| Formula | Symmetry | Theory | Formation energy per atom [eV atom⁻¹] |
|---|---|---|---|
| tetragonal SrMnSbF | #129 | r2SCAN | -2.06 |